First-principles data

crystal	symmetry	theory	remark	total magnetic moment per atom [μB per atom]
Mg$_{3}$O$_{6}$Te	P2$_{1}$/c, monoclinic	r2SCAN	-	0.0
La8Ti8Sb7AsO48	P312	HSE06	-	0.0
smirnite (Bi$_{2}$O$_{5}$Te)	-	r2SCAN+D4	-	0.0
ilmenite-type O$_{3}$TiZn	-	rev-vdW-DF2	-	0.0
AsBi	R3m, rhombohedral	r2SCAN+rVV10	-	0.0
BiS$_{4}$Sc$_{6}$	Cmcm, orthorhombic	r2SCAN+rVV10	-	0.0
Ga2AlAsTe3	Cm	r2SCAN+rVV10	-	0.0
hexagonal Cs2NaFeF6	R-3m	r2SCAN+U	the magnetic order is undecided	0.0